Computed values

RPBE predicts that Si2GeO6 (C2) (remark: doubtful: it includes the strain energy of another functional's geometry) has an energy relative to the composition-weighted average of GeO2 and SiO2 in their P3221 forms of 14.73 meV per atom.